At the HSE06 hybrid DFT level, a (010)-oriented surface of ScBi3O6 (scandium bismuth oxide) (P21/c) (6.2 Å slab) shows a mean distance to the nearest neighbour of 2.047 Å, a distance between the film's outermost nuclei of 5.058 Å and a shortest distance between two atoms of 1.903 Å.

At the DFT (PBEsol) level, the (10-10) intermetallic CoAg2Cu3 surface (P-3m1) (9.2 Å slab) shows a mean distance to the nearest neighbour of 2.491 Å, a distance between the film's outermost nuclei of 8.789 Å and a shortest distance between two atoms of 2.321 Å.